| crystal | space group | case | theory | CBM depth below vacuum [eV] | experiment |
|---|---|---|---|---|---|
| Ga3P2As(11-20) surface | P3m1 | 7.8 Å film | r²SCAN | 4.08 | - |
| BiSbSe2Te | R3m | 2D slab, 2 layers | PBE+D3(BJ) | 4.73 | - |
| monoclinic Li2CO3(0 0 1) surface | - | 5.8 Å film | RPBE | 1.01 | - |
| Bi2Se3 | - | 2D slab | r²SCAN+rVV10 | 5.00 | - |
| β-Si3N4(0001) surface | - | 7.3 Å film | HSEsol | 3.50 | Si3N4 (amorphous): electron affinity = 2 eV |
| K2NaCl3(1 1 0) surface | I4/mmm | 6.2 Å film | LDA | 1.89 | - |
| ordered ZnS0.8Se0.2(1 0 0) surface | Imm2 | 3.8 Å film | r²SCAN | 3.01 | - |
| PbCl2 | - | 2D slab | PW91 | 4.33 | - |
| corundum-type Ga2O3(0001) surface | - | 13.4 Å film | HSE06@PBE | 3.70 | Ga2O3 (C2/m): electron affinity = 4 eV (approximate) |
| ordered In0.5Al0.5N(11-20) surface | P3m1 | 8.3 Å film | GGA-PBE | 4.24 | - |
| InBNP | R3m | (11-20) surface, 6.8 Å film | GGA-PBE | 4.37 | - |
| zinc-blende BP | F-43m | (110) surface, 20.8 Å film | r²SCAN | 5.06 | - |